Computed values

r2SCAN run on InGaZnO₄ (amorphous), O atom (bonded to 2 In and 1 Ga; 2.97 Å from the defect) at an O vacancy holding one H (charge +1; as H on metal; the missing O was bonded to 2 Ga and 1 Zn; nearest metals Ga at 1.8 Å, Zn at 2.0 Å, Ga at 2.8 Å, Zn at 3.2 Å and In at 3.3 Å) (remark: such values missed their lab check; a learned potential made the glass) finished: C_Q(¹⁷O) = 4.72 MHz, electric-field-gradient (EFG) asymmetry η = 0.57